Computed values

Task: estimate the r2SCAN result for Nb2PdSi2 (Immm) (+1.5% uniaxial strain along [100]).
Answer: maximum first-shell Nb–neighbour separation r_max 3.325 Å and strain averaged over the two transverse directions -0.469 %

Task: estimate the r2SCAN result for MoW₄Nb (C2/m) (pressurized to 6 GPa).
Answer: maximum first-shell Nb–neighbour separation r_max 2.753 Å and relative volume variation -1.991 %

Task: estimate the r2SCAN result for fergusonite LaNbO4 (C2/c) (-0.8% uniaxial strain along [001]).
Answer: maximum first-shell Nb–neighbour separation r_max 1.912 Å and strain averaged over the two transverse directions 0.199 %

Q: What does r2SCAN give for Nb₇Ta₂ (C2/m) (+1% biaxial strain parallel to (100))?
A: The maximum first-shell Nb–neighbour separation r_max is 3.345 Å and the strain component in the direction normal to (100) is -1.565 %.

Q: What does PBEsol give for niobium metal (Fddd) (-0.75% biaxial strain parallel to (010))?
A: The maximum first-shell Nb–neighbour separation r_max is 3.016 Å and the strain component in the direction normal to (010) is 0.935 %.